First-principles data

MS-PBEl gives the Ti2NbAl3(100) surface [Cmmm, No. 65] (9.9 Å thick) (remark: doubtful: it includes the strain energy of another functional's geometry) a γ_surf of 1.80 J/m2.

r²SCAN predicts that Bi on the Mn site (BiMn) in Rb2MnF4 [C2/m, No. 12] (1/4 substitution) has a net spin magnetisation per cell of 4 Bohr magnetons and a largest local magnetic moment (spin contribution) of 4.586 Bohr magnetons.

LDA gives the Au6Cu7(10-11) surface [R-3m, No. 166] (12.6 Å thick) (remark: doubtful: it includes the strain energy of another functional's geometry) a γ_surf of 1.82 J/m2.

r²SCAN predicts that the InGa4Al(100) surface [C2/m, No. 12] (6.8 Å thick) has a density of states within about 0.2 eV of the Fermi energy of 0.364 states/eV per atom.

PBEsol+DMFT gives Ga on the Pt site (GaPt) in Fe6CoPt [I4/mmm, No. 139] (1/4 substitution) a maximum dynamically screened moment of a d shell in the paramagnetic state of 2.218 Bohr magnetons and a max. instantaneous d moment of 2.564 Bohr magnetons.

r2SCAN+SOC gives a neutral H interstitial (H_i) in La2Ir4ZnGe3 [P-4m2, No. 115] (30-atom supercell) a density of states within about 0.4 eV of the Fermi energy of 0.485 states/eV per atom.

r²SCAN predicts that the AlP(001) surface [P4_2/mnm, No. 136] (15.6 Å thick) has a γ_surf of 0.95 J/m2.

N12 predicts that a neutral P vacancy defect (VP) in YNiP [P6_3/mmc, No. 194] (vs. pure elements, 36 atoms/cell) (remark: doubtful: it includes the strain energy of another functional's geometry) has an E_form of 4.37 eV.

HSE gives the Co8N(111) surface [Fm-3m, No. 225] (16.4 Å thick) a calculated electronic band gap of 0.00 eV.

OFR2 gives Mg3In [P6_3/mmc, No. 194] a density of states within about 0.4 eV of the Fermi energy of 0.433 states/eV per atom.

LDA gives Sb3Te2 [R-3m, No. 166] (remark: doubtful: it includes the strain energy of another functional's geometry) an E_f of -0.02 eV/atom.

HSE predicts that In4Ga3AlSb8 [Cm] has a calculated largest eigenvalue gap in the neighborhood of the Fermi level of 0.335 eV and a calculated HOMO-LUMO gap of 0.335 eV.

PET-OMat-S (machine-learned potential) gives Zn3SSeTe [Imm2] an E_f of -0.63 eV/atom.

SevenNet-0 (machine-learned potential) predicts that Gd on the Ti site (GdTi) in Cu3Au-type TiPt3 (1/8 substitution) has a substitution energy of -0.21 eV.

PBE0 predicts that Sn on the Si site (SnSi) in SiC2N4 [Pn-3m, No. 224] (dopant: Sn, 12.5%) (remark: doubtful: the cell isn't fully relaxed) has a calculated largest eigenvalue gap in the neighborhood of the Fermi level of 5.493 eV and a calculated HOMO-LUMO gap of 5.493 eV.

HSE gives the Y2Pd2Au(100) surface [P4/mbm, No. 127] (14.8 Å thick) a density of states within about 0.2 eV of the Fermi energy of 0.453 states/eV per atom.

r²SCAN predicts that InGa2BP4 [Pm, No. 6] has a theoretical density of 4.239 g/cm3, a nearest-neighbor distance averaged over all atoms of 2.203 Å, a lattice parameter a of 5.418 Å, a lattice parameter b of 3.734 Å, a lattice parameter c of 7.531 Å and a conventional unit cell angle β of 90.10 degrees.

PET-OMat-S (machine-learned potential) predicts that the (101) surface of Nb4Sn3 [I4/mmm] (10.6 Å film) has a γ_surf of 1.56 J/m2.

r²SCAN predicts that a neutral B vacancy defect (VB) in Sc2Co6B [Fm-3m, No. 225] (36-atom supercell) has a density of states within about 0.4 eV of the Fermi energy of 0.703 states/eV per atom, a spin polarization near the Fermi level of -77.64 %, a net spin magnetisation per cell of 21.82 Bohr magnetons and a largest local magnetic moment (spin contribution) of 1.514 Bohr magnetons.

r²SCAN gives the (100) surface of V2RhGa [I4/mmm] (10.3 Å film) a WF of 4.63 eV.

mBJ predicts that Sc5InN6 [P2/m, No. 10] has a calculated largest eigenvalue gap in the neighborhood of the Fermi level of 1.502 eV and a calculated HOMO-LUMO gap of 1.502 eV.

r²SCAN gives W on the Rh site (WRh) in Ti2Rh [I4/mmm, No. 139] (1/9 substitution) a substitution energy of 2.36 eV.

r2SCAN+D4 predicts that the AgTlO2(11-20) surface [R-3m, No. 166] (5.1 Å thick) has an ionization potential of 5.40 eV.

HSE predicts that the Zr4TaC4(100) surface [I4/m, No. 87] (3.6 Å thick) has a WF of 3.07 eV.